Calculated properties

With r2SCAN, we obtain for Hf$_3$Zr$_2$Hg$_4$C$_4$ [R-3m] a net moment of 0.00 μB/atom.

With r2SCAN, we obtain for La$_4$ON [P4/nmm] (remark: the magnetic order is undecided) a net moment of 0.12 μB/atom.

With r2SCAN, we obtain for Sc$_2$Mg$_2$Zr$_4$Nb$_2$Al$_9$ [P-6m2] a largest atomic moment of 0.29 μB, a magnetisation of 0.05 T, a size of the spin polarisation at Fermi level of 17 % and a lead of parallel spins over the best other order of 5 meV per magnetic atom.

Calculations on ordered CdTe$_{0.5}$Se$_{0.5}$ [Pmc2$_1$] with HSE06 yield a calculated least direct gap of 1.39 eV, a calculated band gap with spin-orbit coupling of 1.20 eV, a density of 5.58 g/cm³ and an energy above competing phases of 12 meV/atom.

With r²SCAN+rVV10, we obtain for ordered Ga$_{0.75}$Al$_{0.25}$Sb$_{0.25}$As$_{0.75}$ [P3m1] a net moment of 0.00 μB/atom.

Calculations on Ti$_4$SiN$_2$ [Cmcm] with r2SCAN yield a volume of 12.1 Å³/atom.

With r2SCAN, we obtain for Tm2Ge2O7 [P41212] (remark: 4f moments left out) a net moment of 0.00 μB/atom.

With r²SCANh, we obtain for SrZn15SeS15 [Pc] an energy of formation of -1.07 eV/atom.

With HSEsol, we obtain for Mg26Cd9SnTe36 [P-4m2] a net moment of 0.00 μB/atom.

With r2SCAN, we obtain for W3B2 [P4/mbm] a density of 16.58 g/cm³, an energy above competing phases of 34 meV/atom, a cohesive energy of 7.53 eV/atom and a states at Fermi level of 0.40 per eV per atom.

With the study of adsorption in HSE06 (starting from r²SCAN's structures), we obtain for Ni$_2$SiP (100) [Pnma] an adsorption energy of OH by HSE06 of -0.29 eV, an adsorption energy of Cl by HSE06 of -0.37 eV and an adsorption energy of Cl less that of OH by HSE06 of -0.08 eV.

Calculations on Sc$_2$NiGa [Fm-3m] with r2SCAN yield an energy of formation of -0.55 eV/atom.

Calculations on Sc3Ti3N5 [Pmmm] with r2SCAN yield a net moment of 0.00 μB/atom.

Calculations on Ir$_4$B$_3$ [Immm] with r2SCAN yield a volume of 11.7 Å³/atom.

With HSE06+D3, we obtain for PbThO$_4$ [P2$_1$/c] an energy of formation of -2.38 eV/atom.

With r2SCAN, we obtain for KTlAl$_2$As$_4$S$_{10}$ [P1] a calculated band gap of 2.08 eV.

With r2SCAN, we obtain for W$_4$BeB$_4$ (111) [Cmcm] a surface energy of 2.42 J/m2.

Calculations on Y$_{11}$AgNb$_3$ReO$_{28}$ [P1] with HSE06 yield a volume of 13.3 Å³/atom.

With G0W0 with spin-orbit coupling, we obtain for AlAsO$_4$ [Cmmm] a calculated band gap of 4.56 eV.

Calculations on Fe$_{26}$Pt$_3$ [R-3m] with r2SCAN yield a bulk modulus of 185 GPa.

Calculations on SrPoO$_3$ [P2$_1$2$_1$2$_1$] with r2SCAN yield a density of 6.91 g/cm³, an energy above competing phases of -25 meV/atom and a cohesive energy of 4.47 eV/atom.

Calculations on ordered Zr$_2$W$_{1.5}$Mo$_{1.5}$Re (110) [C2/m] with r2SCAN yield a surface energy of 2.98 J/m2.

Calculations on Zr4Se7S [P3m1] with r²SCAN+rVV10 yield a density of 5.19 g/cm³, an energy above competing phases of 1 meV/atom and a cohesive energy of 5.42 eV/atom.

With r2SCAN, we obtain for Cd$_4$Ta$_2$O$_9$ [Cc] a volume of 12.7 Å³/atom.